| Crystal | Space group | Case | Theory | Remark | Surface energy σ [J/m2] |
|---|---|---|---|---|---|
| Zr<sub>4</sub>O | No. 148 | (10-11) surface plane | DFT (PBEsol) | - | 2.03 |
| Cu<sub>2</sub>MgSiSeS<sub>3</sub> | No. 8 | (001) surface plane | DFT (r2SCAN) | may be polar | 1.09 |
| NaSrMnH6 | F-43m | (331) surface | DFT (r2SCAN) | may be polar | 0.50 |
| Au2Sb3 | R-3m | (10-17) surface | r2SCAN+D4 | perhaps lowered by a distortion | 0.64 |